Computed values

[PBEsol] CaSc₄Zn₅ (P4/mmm), (110)-oriented surface, film thickness 7.1 Å: N(E) within ~0.2 eV of E_F = 0.950 states/eV per atom
[r2SCAN] SnZr₂ (Pnma): unit cell dimension a = 6.002 Å, b lattice parameter = 4.842 Å, c-axis length = 9.225 Å, density ρ = 7.462 g/cc, mean nearest-neighbor separation = 3.007 Å, shortest nearest-neighbor distance = 3.003 Å
[HISS] LuScS2Br2, neutral Lu vacancy in a sheet, 36-atom cell (remark: doubtful): total spin moment m_s of the cell = 3 μ_B
[optB88-vdW] Nb3Ru4In (R-3m), Pt substituting for Ru (next to 1 In, 7 Nb and 6 Ru), 1 in 16: N(E) within ~0.4 eV of E_F = 0.825 states/eV per atom
[PET-OMat-S (machine-learned potential)] As₂K₂Si (Ibam), S_As defect, substituted fraction x = 1/12: substitution energy E_sub = -0.66 eV
[OFR2] Zr4N3 (I4/mmm), neutral O interstitial, 35-atom cell: N(E) within ~0.4 eV of E_F = 0.434 states/eV per atom
[TM] S₃Ti (P2₁/m), Ir_Ti defect, substituted fraction x = 1/8: total spin moment m_s of the cell = 0.999 μ_B, maximum local spin moment = 0.282 μ_B
[EAM (force field)] Fe4Co3 (I4/mmm): isotropic shear modulus μ (Hill approximation) = 70.27 GPa, Hill-averaged Young's modulus = 187.1 GPa, elastic stiffness coefficient c11 = 221.9 GPa, elastic stiffness coefficient c12 = 166.2 GPa, elastic stiffness coefficient c13 = 166.3 GPa, elastic stiffness coefficient c33 = 223.3 GPa